compound	symmetry	case	theory	remark	result
layered hexagonal ScN	-	uniaxially strained by -3% along [0001], zero transverse strain	PBEsol0	doubtful: it includes the strain energy of another functional's geometry	E_strained − E_unstrained 13.26 meV/atom
WMo3S3Se5	P3m1, No. 156	-2.4% biaxial strain parallel to (0001)	PBE+D3(BJ)	-	E_strained − E_unstrained 18.03 meV/atom; avg. in-plane stress (+ = tension) -6.471 GPa
CaYAl8	Cmmm, No. 65	ε_[010] = +1.2%, uniaxial	PET-OMAD-S (machine-learned potential)	-	E_strained − E_unstrained 0.607 meV/atom; σ_uniaxial (tensile > 0) 0.794 GPa
GeSi2	C2/m, No. 12	-3% biaxial strain parallel to (001)	GFN1-xTB (tight binding)	-	E_strained − E_unstrained 22.90 meV/atom; avg. in-plane stress (+ = tension) -5.603 GPa
Fe5Ni	Cmmm, No. 65	[100], [010] shear strain component = +4.5%	EAM (force field)	-	E_strained − E_unstrained 1.533 meV/atom; shear component of the stress tensor 0.991 GPa
Al2PAs	R3m, No. 160	-1% biaxial strain parallel to (0001)	SevenNet-l3i5 (machine-learned potential)	-	E_strained − E_unstrained 2.269 meV/atom; avg. in-plane stress (+ = tension) -1.680 GPa
La2NiAl8	P4/mmm, No. 123	[001], [110] shear strain component = +2.25%	SevenNet-0 (machine-learned potential)	-	E_strained − E_unstrained 8.588 meV/atom; shear component of the stress tensor 0.701 GPa
Ge3Si3N8	R3, No. 146	-0.8% biaxial strain parallel to (0001)	PET-MAD-S 1.6 (machine-learned potential)	-	E_strained − E_unstrained 2.204 meV/atom; avg. in-plane stress (+ = tension) -4.415 GPa
YLaSiGeO7	P1	+1.2% biaxial strain in the (010) plane	MACE-MPA-0 (machine-learned potential)	-	E_strained − E_unstrained 1.999 meV/atom; avg. in-plane stress (+ = tension) 1.812 GPa
SiSn	Pmma, No. 51	(001) biaxial strain, ε∥ = -2.4%, ε⊥ = 0	PET-MAD-S 1.6 (machine-learned potential)	-	E_strained − E_unstrained 13.78 meV/atom; avg. in-plane stress (+ = tension) -3.593 GPa
zincblende AlP	F-43m, No. 216	(110) biaxial strain, ε∥ = +1%, ε⊥ = 0	MACE-MPA-0 (machine-learned potential)	-	E_strained − E_unstrained 2.900 meV/atom; avg. in-plane stress (+ = tension) 2.206 GPa
CdPbSSe	R3m, No. 160	+1.6% biaxial strain parallel to (0001)	CHGNet 0.3.0 (machine-learned potential)	-	E_strained − E_unstrained 1.483 meV/atom; avg. in-plane stress (+ = tension) 0.593 GPa
Al2AsSb	C222	-4.5% uniaxial strain along [100], other dimensions held	PBE	-	E_strained − E_unstrained 15.47 meV/atom; σ_uniaxial (tensile > 0) -4.160 GPa
2H-SiC	P63mc, No. 186	[0001], [1-100] shear strain component = +2.25%	PBEsol	-	E_strained − E_unstrained 2.453 meV/atom; shear component of the stress tensor 3.375 GPa
Ta3VO10	Amm2, No. 38	-1.6% biaxial strain parallel to (001)	PET-OMAD-S (machine-learned potential)	-	E_strained − E_unstrained 4.452 meV/atom; avg. in-plane stress (+ = tension) -2.764 GPa
3R-WS2	-	-2.4% biaxial strain parallel to (0001)	PET-OMAD-S+D3(BJ) (machine-learned potential)	-	E_strained − E_unstrained 20.75 meV/atom; avg. in-plane stress (+ = tension) -8.775 GPa
CsBiF6	R-3	+3.6% shear strain between [1-100] and [0001]	PBE	-	E_strained − E_unstrained 0.274 meV/atom; shear component of the stress tensor 0.113 GPa
IrAgCuAl9	P4mm, No. 99	+1.5% biaxial strain parallel to (001)	PBE	doubtful	E_strained − E_unstrained 3.340 meV/atom
BN	-	free-standing 2D crystal, uniaxial ε = +2.4% along the shortest lattice translation	Tersoff (force field)	-	E_strained − E_unstrained 11.93 meV/atom; σ2D (uniaxial, tensile positive) 5.873 N/m
InBiGaAlSb4	Aem2	-3% biaxial strain in the (100) plane, other dimensions held	PET-OMat-S (machine-learned potential)	-	E_strained − E_unstrained 17.59 meV/atom; avg. in-plane stress (+ = tension) -2.788 GPa
antifluorite Rb2S	Fm-3m	-3% biaxial strain in the (001) plane, other dimensions held	r2SCAN	-	E_strained − E_unstrained 9.898 meV/atom; avg. in-plane stress (+ = tension) -1.403 GPa
W2Nb3	Fmmm, No. 69	(001) biaxial strain, ε∥ = +2%, ε⊥ = 0	MACE-MPA-0 (machine-learned potential)	-	E_strained − E_unstrained 22.48 meV/atom; avg. in-plane stress (+ = tension) 9.741 GPa
InSbTe3	-	free-standing 2D crystal, uniaxial ε = -2% along the shortest lattice translation	PET-MAD-S 1.6 (machine-learned potential)	doubtful: the cells may differ in a second way, such as a distortion that only some of them made, so their differences needn't come from the stated change	E_strained − E_unstrained -3.402 meV/atom; σ2D (uniaxial, tensile positive) -0.033 N/m
Ba3SrO4	Pm-3m, No. 221	[110], [001] shear strain component = +1.5%	rigid-ion Morse (force field)	-	E_strained − E_unstrained 0.267 meV/atom; shear component of the stress tensor 0.286 GPa
2H-SiGe	-	+1.2% biaxial strain parallel to (0001)	MACE-MPA-0 (machine-learned potential)	-	E_strained − E_unstrained 3.365 meV/atom; avg. in-plane stress (+ = tension) 2.010 GPa
quartz (SiO2)	P3221, No. 154	+1% biaxial strain parallel to (0001)	PBEsol+D3(BJ)-ATM	-	E_strained − E_unstrained 0.655 meV/atom; avg. in-plane stress (+ = tension) 0.829 GPa
KLaSn2O6	P4/mmm, No. 123	+2.4% biaxial strain parallel to (001)	r2SCAN	doubtful	E_strained − E_unstrained 14.45 meV/atom
Bi3Sb	Pm, No. 6	ε_[001] = +2.25%, uniaxial	LDA	-	E_strained − E_unstrained 2.853 meV/atom; σ_uniaxial (tensile > 0) 1.141 GPa
SnSi3C4	P-43m, No. 215	ε_[111] = -3.6%, uniaxial	MACE-MPA-0 (machine-learned potential)	-	E_strained − E_unstrained 17.12 meV/atom; σ_uniaxial (tensile > 0) -13.27 GPa
HfZr3C2N2	Cm, No. 8	(001) biaxial strain, ε∥ = -4.5%, ε⊥ = 0	PET-OMAD-S (machine-learned potential)	-	E_strained − E_unstrained 100.3 meV/atom; avg. in-plane stress (+ = tension) -33.07 GPa
In2PAs	I-42d	+1.5% uniaxial strain along [001]	GFN1-xTB (tight binding)	-	E_strained − E_unstrained 0.720 meV/atom; σ_uniaxial (tensile > 0) 0.556 GPa
Ag2Se	Fm-3m, No. 225	(001) biaxial strain, ε∥ = +2.4%, ε⊥ = 0	PBEsol	-	E_strained − E_unstrained 10.94 meV/atom; avg. in-plane stress (+ = tension) 3.149 GPa